Simulation summary

Calculations on Fe₂MgSbO₆ (P1, no. 1) with HSE06 yield a calculated Eg of 1.45 eV.
Calculations on AgRuLa₄ (C2/c, no. 15) with r2SCAN yield an Ag 4d electron count per atom (filled states) of 9.7 and an Ag 4d-band center vs. EF (occupied states) of -5.27 eV.